HSE06 on r2SCAN geometries gives a Ga atom (bonded to 5 O; to 4 O without the defect; 2.39 Å from the defect) at interstitial H (charge -1; as a hydroxyl; nearest metals Ga at 2.4 Å, Ga at 2.7 Å, In at 2.7 Å, Ga at 2.9 Å and Ga at 3.6 Å) in amorphous In-Ga-O with In:Ga = 1:5 (remark: such values missed their lab check; a learned potential made the glass; metals trap two of the electrons, and in HSE06 such forms are almost never as stable as charge +1; includes a lasting rearrangement of the glass) a quadrupole coupling C_Q of ⁷¹Ga of -8.3 MHz.
r2SCAN+rVV10 gives the removal of one surface atom as SiF3(g) on initially bare Si0.5Ge0.5(100), with buckled dimers (p(2×2)), after adsorbing 13.1 F per nm² (lateral cell area of 1.23 nm²) (remark: not checked against measurements; a rebuilt layer, which a real surface needn't reach; an upper bound; one random arrangement of the alloy) a removal energy (at the easiest site found, with any ligands taken from the surface) of 2.87 eV.
DFT (LDA) gives a rutile TiO2 supercell (16 formula units) with 1 Ba substituting for Ti and 2 F for O (lowest-energy arrangement identified, unstressed, P1, a ≤ b in the ideal rutile setting, single-domain constant-strain response at 0 K) (remark: the same calculation in r2SCAN+rVV10 missed its lab check; the rutile cell is partly reconstructed; the rutile cell can't hold a distortion that may lower it; the cell is polar, so this may be a frozen ferroelectric's response; undoped rutile TiO2 comes out much too soft) a permittivity between fields of ±1 MV/cm (along c) of 288, a polarization induced by 1 MV/cm (along c, in the stiffer sense) of 17.77 μC/cm², an energy density stored at 1 MV/cm (along c, in the stiffer sense) of 8.09 J/cm³, a polarization induced by 1 MV/cm (along c, in the softer sense) of 33.00 μC/cm² and an energy density stored at 1 MV/cm (along c, in the softer sense) of 20.41 J/cm³.
rev-vdW-DF2 gives the dissociation step *Al(CH3)Cl2 → *AlCl2 + *CH3 on the (111) facet of Mo (remark: this method puts whole depositions too far uphill) a reaction energy (each species adsorbed separately) of 0.11 eV.
LAK on r2SCAN geometries gives a Ga atom (neighbours O at 1.81, 1.85, 1.89 and 1.91 Å; nearest metal In at 2.83 Å; 3.72 Å from the defect) at an O vacancy (charge +1; the missing O was bonded to 2 In and 1 Ga; nearest metals In at 1.8 Å, Ga at 2.0 Å, Zn at 3.0 Å, In at 3.1 Å and Ga at 3.4 Å) in low-density a-InGaZnO4 (ρ = 4.75 g/cm³) (remark: a learned potential made the glass; this form is never the stable one in HSE06) a net s spin on the atom (in its PAW sphere) of -0.002 electrons, a net p spin on the atom (in its PAW sphere) of -0.003 electrons and a net d spin on the atom (in its PAW sphere) of 0.000 electrons.
DFT (r2SCAN) gives an O atom (bonded to 3 In and 1 Zn; 2.89 Å from the defect) at an O vacancy (charge 0; the missing O was bonded to 4 In; nearest metals In at 1.6 Å, In at 2.0 Å, In at 2.2 Å, In at 2.6 Å and Ga at 3.7 Å) in amorphous mixed oxide of indium, gallium and zinc in the atomic proportions 4:1:1 (remark: not checked against measurements; a learned potential made the glass; it may ionize in a larger cell; with the core hole its sign may differ) an initial-state O 1s binding-energy shift (relative to its element's mean in the defect-free film) of 0.50 eV and an initial-state O 1s binding-energy shift (relative to the same atom without the defect) of 0.21 eV.
r2SCAN+rVV10 predicts that a single Au adatom on Au(111) under 1.5% biaxial tensile strain (remark: not checked against measurements) has a hopping diffusion barrier in the easiest direction of 0.152 eV.
transition-state theory on r2SCAN+rVV10 gives one CO molecule in hydrogenated amorphous silicon carbide (SiC:H) with 42% H (modelled as Si40C44H60) (at one cell's bottleneck, in a ring of 9 Si and 9 C atoms, centred 1.53 Å from the nearest atom of the undisturbed glass, closest contact C to H 1.86 Å) (remark: not checked against measurements; the glass is a bond-switching model; for the intact gas, which may also react with the glass; a lower path may be missing; uncertain by an order of magnitude or more; a real film may be far more permeable) a log10 of the permeability in mol/(m s Pa) (that cell's, dilute gas, 25 °C) of -48.3, a log10 of the permeability in mol/(m s Pa) (that cell's, dilute gas, 200 °C) of -36.3 and a log10 of the permeability in mol/(m s Pa) (that cell's, dilute gas, 400 °C) of -30.2.
rev-vdW-DF2 predicts that an ordered monolayer of the thiol C12H26S (R-SH → RS* + ½ H2, R = dodecyl) on pristine W(110) (packing density 4.72 molecules/nm², 1 per supercell) (remark: this kind of calculation missed its lab check; such tilts were far too large) has a tilt of the tails from the surface normal of 34 degrees.
CCSD(T) with measured sublimation enthalpies gives the reaction IrCp(CO)2(g) + 29/4 O2(g) → Ir(s) + 7 CO2(g) + 5/2 H2O(g) a reaction enthalpy at 298 K of -33.10 eV.
CCSD(T)//ωB97X-D3(BJ) predicts that gaseous AlH2Cl (name: chlorodihydridoaluminium) has a vertical ionization energy of 11.35 eV and an adiabatic ionization energy of 10.77 eV.
ωB97M-V/SMD//B3LYP-D4 predicts that H3PO4-mediated Ge–O cleavage of Ge(OH)3-OSi(OH)3 in water (cluster model for the oxide of SiGe) (associative alternative to the lowest reaction path identified, at 1 M etchant with 3 more explicit waters) (remark: this method missed its lab check) has a Gibbs energy barrier at 25 °C (largest rise from the reactants or any minimum reached first) of 41.4 kJ/mol.
transition-state theory on r2SCAN+rVV10 (no better than guessing on published processes) predicts that the initial uptake of tetrakis(dimethylamido)molybdenum with no inhibitor on amorphous Si3N4 with 4.3 NH2 and 4.3 NH per nm² versus amorphous SiO2 with 4.1 OH per nm² (precursor at 10 Pa) (remark: this method missed its lab check on sticking probabilities; first steps on ideal surfaces, not a film's selectivity; one patch of a glass that a learned potential made; the reference surface relaxed to a lower form; the slab has a lower form; this approach missed its lab check on selectivity; uptake on SiO2 may be too high) has a log10 of the uptake rate on Si3N4 over that on SiO2 (150 °C) of -5.5, a log10 of the uptake rate on Si3N4 over that on SiO2 (250 °C) of -5.7 and a log10 of the uptake rate on Si3N4 over that on SiO2 (350 °C) of -5.9.
DFT (r2SCAN) predicts that an O atom (bonded to 1 In and 2 Ga; 3.69 Å from the defect) at interstitial H (charge -1; as a hydroxyl; nearest metals Ga at 2.4 Å, Ga at 2.5 Å, Ga at 2.9 Å, In at 3.1 Å and Ga at 3.3 Å) in amorphous mixed oxide of indium, gallium and zinc in the atomic proportions 1:4:1 (remark: not checked against measurements; a learned potential made the glass; metals trap two of the electrons, and in HSE06 such forms are almost never as stable as charge +1; without the cell's charged background, about 0.2 eV higher per unit of positive charge; with the core hole its sign may differ) has an initial-state O 1s binding-energy shift (relative to its element's mean in the defect-free film) of 0.26 eV and an initial-state O 1s binding-energy shift (relative to the same atom without the defect) of -0.01 eV.
RPBE-D3//r2SCAN+rVV10 gives HfCl4 adsorbed on fluorinated anatase TiO2(001), with 4.7 terminal F per nm² (adsorbed without dissociation, 0.78/nm²) (remark: not checked against measurements; the real surface's reconstruction is left out) an adsorption energy (negative if bound) of -0.39 eV.
ωB97M-V//ωB97X-D3(BJ) predicts that the reaction InF2(NH2)(g) + e⁻ → InF2⁻(g) + NH2⁺(g) + e⁻ (remark: not checked against measurements) has a thermochemical threshold energy at 0 K of 10.85 eV.
DFT (r2SCAN) predicts that an O vacancy with added H and F near the interface of amorphous Al2O3 on amorphous In3GaZn2O8 (0.4 Å into the amorphous Al2O3 from interface 1) (remark: one site in one model; a lower structure may be missing; not checked against measurements) has a binding energy (positive if bound) relative to a free H atom and a free F atom (charge +2 before and after) of 7.81 eV, a binding energy (positive if bound) relative to a free H atom and a free F atom (Fermi level at the VBM of amorphous In3GaZn2O8) of 7.81 eV, a binding energy (positive if bound) relative to a free H atom and a free F atom (Fermi level at mid-gap of amorphous In3GaZn2O8) of 7.81 eV and a binding energy (positive if bound) relative to a free H atom and a free F atom (Fermi level at the CBM of amorphous In3GaZn2O8) of 7.81 eV.
rev-vdW-DF2 gives SiH(CH3)2(ads) → Si(CH3)2(ads) + H(ads) on the Ni(111) surface (remark: not checked against measurements) a reaction energy (each species adsorbed separately) of -0.23 eV.
transition-state theory with Eckart tunneling on ωB97M-V//ωB97X-D3(BJ) predicts that the gas-phase reaction MoOF4 + Si(OH)(NH2)3 → MoO(OSi(NH2)3)F3 + HF (second reactant: a molecular model of a silanol on nitride; surface modeled: silicon nitride) (remark: not checked against measurements) has a log10 of the rate constant in cm³ molecule⁻¹ s⁻¹ (100 °C, high-pressure limit) of -15.4, a log10 of the rate constant in cm³ molecule⁻¹ s⁻¹ (200 °C, high-pressure limit) of -15.4, a log10 of the rate constant in cm³ molecule⁻¹ s⁻¹ (300 °C, high-pressure limit) of -15.4 and a log10 of the rate constant in cm³ molecule⁻¹ s⁻¹ (400 °C, high-pressure limit) of -15.4.
hybrid DFT (HSE06) gives N_Se in wurtzite cadmium selenide (P63mc, No. 186) (remark: a lower state may be missing; a further charge may be stable; not checked against measurements) a lowest stable charge of -1 e.
r2SCAN ΔSCF on r2SCAN+rVV10 geometries gives an O atom (bonded to C, and to Ru of the surface) of intact adsorbed CF3COOH on O-precovered Ru(0001) (0.25 ML, hcp sites, 2×2) (adsorbate coverage of 0.99 per nm²) (remark: its lab check passed, but had no case like this) a core-level O 1s binding energy (from the Fermi level, calibrated to one measured line) of 532.34 eV.
ωB97M-V//ωB97X-D3(BJ) predicts that gaseous VO(OMe)2⁻ (triplet, anion of: dimethoxooxovanadium) (remark: the singlet is spin-contaminated, so the true gap may differ much) has an electronic energy of the singlet relative to the triplet of 0.15 eV.
PBE0-D3(BJ) gives the gas-phase reaction PCl2(OiPr) → PCl2 + OiPr a P-O distance to the leaving ligand in the reactant of 1.584 Å, a total Wiberg-Mayer bond order to the leaving ligand of 0.94, a relaxed force constant of the bond that breaks of 507 N/m, a Bader charge on the leaving ligand in the reactant of -0.74 e and an electronic dissociation energy to unrelaxed fragments of 381 kJ/mol.
r2SCAN-D4//ωB97X-D3(BJ) gives ion-pair production in the gas phase (e + TeF4 → TeF3⁺ + F⁻ + e) (remark: not checked against measurements) a thermochemical threshold energy at 0 K of 9.60 eV.